DFT results

VFe6Al (space group P4/mmm, no. 123)
functional: r2SCAN
bare plasma frequency ωpl: 4.34 eV
square root of the mean-square Fermi velocity: 4.12 ×10⁵ m/s
figure of merit ρ0λ: 12.8 ×10⁻¹⁶ Ω m²
lowest plasma frequency ωp: 3.50 eV
largest principal plasma frequency: 4.70 eV
ρλ product along the best axis: 11.7 ×10⁻¹⁶ Ω m²

Na3Ca2MoO6 (space group C2/m)
functional: r²SCAN+U
V/N: 13 A^3/atom

Ga(SeH)Se (space group Pna21, no. 33)
functional: HSE06
theoretical direct band gap: 2.79 eV
theoretical band gap including spin-orbit coupling: 2.75 eV

BaMgAg2In2 (space group P-3m1)
functional: r2SCAN
Ba 5d partial density of states at the Fermi level per eV per Ba atom: 0.79
Ag 4d partial density of states at the Fermi level per eV per Ag atom: 0.051
In 5s partial density of states at the Fermi level per eV per In atom: 0.038
In 5p partial density of states at the Fermi level per eV per In atom: 0.71

TbHoNCl3 (space group C2/m, no. 12)
functional: r²SCAN+rVV10
remark: 4f levels left out
formation energy relative to the convex hull: 4 meV per atom
volumetric mass density: 5.58 g/cm3

δ-TaNi3
functional: r2SCAN
avg. Bader charge (Ta): 1.37 e
avg. Bader charge (Ni): -0.46 e

Zr7Pt3 (space group P63mc, no. 186)
functional: r2SCAN
imaginary part of the interband dielectric function at 0.5 eV: 98
imaginary part of the interband dielectric function at 0.75 eV: 71
imaginary part of the interband dielectric function at 1 eV: 47
imaginary part of the interband dielectric function at 1.25 eV: 36
imaginary part of the interband dielectric function at 1.5 eV: 28
imaginary part of the interband dielectric function at 2 eV: 21

V9O22 (space group P21/m)
functional: r²SCAN+U
bulk modulus B: 74 GPa

HfTaCu (space group P4/nmm, no. 129)
functional: r2SCAN
mean Bader basin volume V_Bader of Hf: 15.4 Å3
mean Bader basin volume V_Bader of Ta: 19.9 Å3
mean Bader basin volume V_Bader of Cu: 16.1 Å3

FePt12Cu3 (space group P4/mmm)
functional: r2SCAN
G-modulus: 79.9 GPa
tensile modulus: 216 GPa
Poisson's ratio: 0.35
volumetric mass density: 18.5 g/cm3
bulk modulus B: 245 GPa
universal anisotropy factor AU: 0.47

Ni3Pt12Al (space group P4/mmm, no. 123)
functional: r2SCAN
largest on-site spin moment (sphere-integrated): 1.06 μB

Ni5InGa2 (space group I4/mmm, no. 139)
functional: r2SCAN
real part ε1 of the complex permittivity for 633 nm light: -7.1
ε2 at 633 nm: 13

La6Bi2ON (space group Fm-3m, no. 225)
functional: r²SCAN+rVV10
avg. Bader charge (La): 1.15 e
avg. Bader charge (Bi): -1.78 e
avg. Bader charge (O): -1.48 e
avg. Bader charge (N): -1.86 e

LiAgTe (space group F-43m, no. 216)
functional: r2SCAN
theoretical direct band gap: 1.22 eV
theoretical band gap including spin-orbit coupling: 1.03 eV

Y6SnGe2S3 (space group C2/m, no. 12)
functional: r2SCAN
avg. Bader charge (Y): 1.75 e
avg. Bader charge (Sn): -1.79 e
avg. Bader charge (Ge): -2.04 e
avg. Bader charge (S): -1.55 e

Ba2Cu3O5 (space group Cmmm)
functional: r2SCAN
electron effective mass along [100]: 1.5 m₀
conduction-band effective mass along b: 11 m₀

SrCaSi (space group Pnma, no. 62)
functional: GW (G0W0 from r²SCAN)
theoretical band gap: 1.0 eV

K2BaIrO5 (space group Immm, no. 71)
functional: r2SCAN
net spin moment: 0.0 Bohr magnetons per atom

La3GaGe (space group Pmmn, no. 59)
functional: r2SCAN
mean imaginary part of the interband dielectric function from 800 to 2500 nm: 35

neodymium orthophosphate (NdPO4) (space group P6222, no. 180)
functional: r²SCAN shifted to the HSE06 gap
zero-frequency electronic refractive index: 1.65
electronic part of the relative permittivity (εel): 2.72
n(589 nm): 1.66
long-wavelength refractive-index anisotropy: 0.060
Δn(589 nm): 0.063
reciprocal dispersive power: 62
measured: NdPO4 (monazite, P21/c): refractive index 1.795 (at 589 nm, middle principal value, natural mineral)

BaNi5Si3 (space group Cmcm, no. 63)
functional: r2SCAN
reflectivity at 450 nm: 51 %
reflectivity at 550 nm: 54 %
reflectivity at 633 nm: 58 %
reflectivity at 650 nm: 58 %

KLiPaS3 (space group Cmcm, no. 63)
functional: r2SCAN
mean Bader basin volume V_Bader of K: 22.3 Å3
mean Bader basin volume V_Bader of Li: 3.4 Å3
mean Bader basin volume V_Bader of Pa: 20.5 Å3
mean Bader basin volume V_Bader of S: 34.9 Å3

Ca2ZrS4 (space group Pbam)
functional: r²SCAN shifted to the HSE06 gap
RI at 589 nm (along a): 2.61
index of refraction along b at a wavelength of 589 nm: 2.61
refractive index nc at 589 nm: 2.78

MnCu4Au5 (space group P4/mmm)
functional: r2SCAN
Mn 3d partial density of states at the Fermi level per eV per Mn atom: 0.31
Cu 3d partial density of states at the Fermi level per eV per Cu atom: 0.10
Au 5d partial density of states at the Fermi level per eV per Au atom: 0.076

Ag2GaSbTe4 (space group Fmm2, no. 42)
functional: r²SCAN+rVV10
G-modulus: 11.9 GPa
tensile modulus: 32.1 GPa
Poisson's ratio: 0.35
volumetric mass density: 6.03 g/cm3
bulk modulus B: 30.7 GPa
universal anisotropy factor AU: 1.8

Mg2Pt4Cu2B (space group I4/mmm)
functional: r2SCAN
imaginary part of the interband dielectric function at 3 eV: 12
imaginary part of the interband dielectric function at 5 eV: 5.9

La3CuAg2 (space group P4/mmm, no. 123)
functional: r2SCAN
density of states at the Fermi energy: 0.77 per eV per atom

Ba2YTiO6 (space group Fm-3m, no. 225)
functional: r2SCAN
closest Ti–O contact distance: 1.96 Å
closest Y–O contact distance: 2.23 Å
closest Ba–O contact distance: 2.97 Å

(C4H10O2N)Cl·H2O (space group P1, no. 1)
functional: r²SCAN+rVV10
energy separation between the two highest valence bands: 0.09 eV

Pd7AgAs2 (space group I4/mmm)
functional: r2SCAN
V/N: 16 A^3/atom

La3CoGa3Si2 (space group P-62m, no. 189)
functional: r2SCAN
G-modulus: 36.9 GPa
tensile modulus: 94.8 GPa
Poisson's ratio: 0.28
volumetric mass density: 6.32 g/cm3
bulk modulus B: 71.7 GPa
universal anisotropy factor AU: 2.0

LaCu(SO4)2 (space group P-3m1, no. 164)
functional: r2SCAN
formation energy from the elements: -1.9 eV atom⁻¹